Task: estimate the anisotropic Eliashberg theory in r2SCAN result for TiVTc4 (P4/mmm) (spin-orbit: if heavy).
Answer: superconducting temperature by anisotropic Eliashberg theory in r2SCAN, with any correction for spin-orbit coupling 1.9 K

Task: estimate the anisotropic Eliashberg theory in r2SCAN result for GaAl3 (Pm-3m) (spin-orbit: if heavy).
Answer: superconducting temperature by anisotropic Eliashberg theory in r2SCAN, with any correction for spin-orbit coupling 2.0 K

Q: What does anisotropic Eliashberg theory in r2SCAN give for LiB2C2 (Pnnm) (spin-orbit: if heavy)?
A: The superconducting temperature by anisotropic Eliashberg theory in r2SCAN, with any correction for spin-orbit coupling is 32.0 K.

Q: What does anisotropic Eliashberg theory in r2SCAN give for ScNb5Cu3 (P4/nmm) (spin-orbit: if heavy)?
A: The superconducting temperature by anisotropic Eliashberg theory in r2SCAN, with any correction for spin-orbit coupling is 9.0 K.

Task: estimate the anisotropic Eliashberg theory in r2SCAN result for Li2CoSi3 (P63/mmc) (spin-orbit: if heavy).
Answer: superconducting temperature by anisotropic Eliashberg theory in r2SCAN, with any correction for spin-orbit coupling 0.5 K

Task: estimate the anisotropic Eliashberg theory in r2SCAN result for BaMgBe4 (P6/mmm) (spin-orbit: if heavy).
Answer: superconducting temperature by anisotropic Eliashberg theory in r2SCAN, with any correction for spin-orbit coupling 2.2 K

Q: What does anisotropic Eliashberg theory in r2SCAN give for ScZrC2 (R-3m) (spin-orbit: if heavy)?
A: The superconducting temperature by anisotropic Eliashberg theory in r2SCAN, with any correction for spin-orbit coupling is 2.9 K.

Q: What does anisotropic Eliashberg theory in r2SCAN give for Ti2Nb3B2 (Pmmn) (spin-orbit: if heavy)?
A: The superconducting temperature by anisotropic Eliashberg theory in r2SCAN, with any correction for spin-orbit coupling is 8.2 K.

Q: What does anisotropic Eliashberg theory in r2SCAN give for NiAl8Ge (P4/mmm) (spin-orbit: if heavy)?
A: The superconducting temperature by anisotropic Eliashberg theory in r2SCAN, with any correction for spin-orbit coupling is 1.4 K.

Q: What does anisotropic Eliashberg theory in r2SCAN give for Zr5C4N (R-3m)?
A: The superconducting temperature by anisotropic Eliashberg theory in r2SCAN, with any correction for spin-orbit coupling is 0.4 K.

Task: estimate the anisotropic Eliashberg theory in r2SCAN result for LiCu5AgBe3 (P4mm) (spin-orbit: if heavy).
Answer: superconducting temperature by anisotropic Eliashberg theory in r2SCAN, with any correction for spin-orbit coupling 0.0 K

Q: What does anisotropic Eliashberg theory in r2SCAN give for Mg2TiB6 (P6/mmm) (spin-orbit: if heavy)?
A: The superconducting temperature by anisotropic Eliashberg theory in r2SCAN, with any correction for spin-orbit coupling is 40.7 K.